DFT results

film of cubic Bi2Sn2O7(110) on trigonal Te(10-10) by r2SCAN+rVV10 with HSE06 band edges (remark: this method missed its lab check) → conduction band offset E_c(Bi2Sn2O7) − E_c(Te) 0.78 eV
film of trigonal HfS2(0001) on cubic PbS(111) by r2SCAN+rVV10 with HSE06 band edges (remark: this method missed its lab check) → conduction band offset E_c(HfS2) − E_c(PbS) -0.22 eV